Mn4Pd4Ge (space group I4/mmm), on the lattice of Ag4Pd4Ge / HSE06 / density of states N(E) averaged over approximately EF ± 0.2 eV 0.303 states/eV per atom / DOS spin polarization near EF -17.17 % / maximum site-projected spin moment 4.453 μB
WCu3As2 (space group P-4m2) / HSE06 (remark: without LO-TO splitting) / highest-frequency Γ mode without LO–TO splitting 249 cm^-1